PBEsol gives Ga2InBSb4 (Pm) (+2% equibiaxial strain in (001)) a lowest optical phonon at the zone centre (negative if imaginary) of 33.67 cm⁻¹.
PBEsol gives ordered Sr0.5Ca0.5IrFeSi2 (C222) (lattice fixed to that of SrCaIr2Fe2Ge4) a lowest optical phonon at the zone centre (negative if imaginary) of 103.0 cm⁻¹.